{"formula": "single Cs atom on freestanding 1H-MoSe2 monolayer with two adjacent Se column vacancies (four Se atoms missing)", "case": "at its adsorption site", "xc": "r2SCAN+rVV10", "QB(Cs) [e]": 0.87, "Cs magnetic moment (Hirshfeld) [μ_B]": 0.00, "spin moment of the whole cell (N↑ − N↓) [μ_B]": 1, "shortest cesium–selenium distance [angstrom]": 3.46, "shortest cesium–molybdenum distance [angstrom]": 4.17}
{"formula": "one Cs atom on a free-standing octahedral (1T) HfS2 monolayer missing one S atom from its upper face", "case": "adsorbed state for incidence from below", "xc": "r2SCAN+rVV10", "QB(Cs) [e]": 0.90, "Cs magnetic moment (Hirshfeld) [μ_B]": 0.00, "spin moment of the whole cell (N↑ − N↓) [μ_B]": 1, "shortest cesium–sulfur distance [angstrom]": 3.40}